strontium palladium oxide (Sr₂PdO₃), (001) surface slab, roughly 13 Å in thickness, outermost Sr sites occupied by Ba; HSE06@PBE; electron affinity (EA): 1.49 eV
Ga2AlPAs2 (P3m1), (11-20) surface, 8.0 Å film; PBE+D3(BJ); electron affinity (EA): 3.93 eV
Bi₂SSeTe (R3m), atomically thin sheet, 3L; HSE06@PBE (remark: doubtful); electron affinity (EA): 4.44 eV
wurtzite CuCl (P63mc), (10-10) surface, 12.9 Å film; DFT (PBE); electron affinity (EA): 4.13 eV
S₂SeTeZn₄ (Cm), (010) face, film 6.1 angstroms in thickness; DFT (PBE); electron affinity (EA): 3.65 eV
bismuth selenochloride (Pnma), (001) face, film 7.5 angstroms in thickness; HSE06@PBE; electron affinity (EA): 3.85 eV
wurtzite aluminum arsenide, (101̄0) face, film 7.0 angstroms in thickness; HSE06@PBE; electron affinity (EA): 3.47 eV [observed: AlAs (zincblende, F-43m): electron affinity 3.5 eV (298 K)]
ordered Hf₀.₅Ti₀.₅S₂ (Cmmm), (010) face, film 16.8 angstroms in thickness; r2SCAN meta-GGA; electron affinity (EA): 6.08 eV
bismuth oxysulfide (I4/mmm), (101) face, film 3.7 angstroms in thickness; HSE06@PBE; electron affinity (EA): 3.25 eV
BiSbSe₂Te (C2/m), atomically thin sheet, 2L; PBE0@PBE; electron affinity (EA): 4.34 eV
Ga₄In₂S₅Se, atomically thin sheet; HSE06 hybrid DFT; electron affinity (EA): 3.74 eV
BN, Si substituting for B in a sheet, 1 in 16; HSE06@PBE (remark: doubtful); electron affinity (EA): 2.37 eV
antimony triselenide (Pnma), atomically thin sheet, 1L; r²SCAN+rVV10; electron affinity (EA): 4.32 eV [observed: Sb2Se3 (Pnma): electron affinity 4.15 eV]
RbLaO2 (R-3m), (11-20) surface, 5.6 Å film; HSE06@PBE; electron affinity (EA): 1.16 eV
zinc-blende mercury telluride, (110) face, film 13.8 angstroms in thickness; r²SCAN+D4; electron affinity (EA): 4.47 eV [observed: HgTe (F-43m): electron affinity 5.5 eV]
Cu2SnS3 (Cc), (010) surface, 17.2 Å film; HSE06 hybrid DFT; electron affinity (EA): 4.74 eV
BrIS₂Sb₂, atomically thin sheet; HSEsol; electron affinity (EA): 3.76 eV
BGaSb₂ (R3m), (112̄0) face, film 8.0 angstroms in thickness; r2SCAN meta-GGA; electron affinity (EA): 4.36 eV
lithium silver chloride (LiAgCl₂) (P4/mmm), (110) face, film 8.0 angstroms in thickness; MS2; electron affinity (EA): 3.22 eV
2H-WSSe (P63mc), sheet, 2 layers; PBE+D3(BJ) (remark: doubtful); electron affinity (EA): 3.29 eV
O3-sodium cobalt oxide, (112̄0) face, film 5.8 angstroms in thickness; HSE06 hybrid DFT; electron affinity (EA): 2.30 eV
cubic cadmium fluoride, (110) face, film 9.5 angstroms in thickness; DFT (PBEsol); electron affinity (EA): 4.52 eV [observed: CdF2 (fluorite, Fm-3m): electron affinity 4 eV (single crystal, photoemission yield)]
Al2NP (P3m1), (11-20) surface, 6.9 Å film; HSEsol; electron affinity (EA): 3.46 eV
ordered Ga₀.₇₅Al₀.₂₅N (P3m1), (112̄0) face, film 7.9 angstroms in thickness; DFT (PBEsol); electron affinity (EA): 3.89 eV
HfTiO4 (P21), (100) surface, 4.9 Å film; PBE+U; electron affinity (EA): 4.42 eV
beta-silicon nitride (P6₃/m), (0001) face, film 7.3 angstroms in thickness; HSE06 hybrid DFT; electron affinity (EA): 3.36 eV [observed: Si3N4 (amorphous): electron affinity 2.1 eV]
wurtzite CdTe (P63mc), (10-10) surface, 4.0 Å film; DFT (PBE); electron affinity (EA): 3.66 eV [observed: CdTe (cubic, F-43m): electron affinity 4.28 eV]
ordered In₀.₅Ga₀.₅S, Vac_In× in a sheet, supercell of 36 atoms; DFT (PBEsol) (remark: doubtful); electron affinity (EA): 6.19 eV
skippenite (Bi₂Se₂Te) (R3̄m), atomically thin sheet, 1L; PBE0@PBE; electron affinity (EA): 4.27 eV
ordered Sn₀.₅Ge₀.₅S₂, Vac_S× in a sheet, supercell of 24 atoms; HSE06@PBE (remark: doubtful); electron affinity (EA): 5.16 eV
1T-tin diselenide, atomically thin sheet, 5L; DFT-LDA; electron affinity (EA): 5.63 eV [observed: SnSe2 (P-3m1): electron affinity 5.18 eV (n-type)]
baddeleyite-type NOTa, (001) face, film 5.1 angstroms in thickness; SCAN; electron affinity (EA): 4.91 eV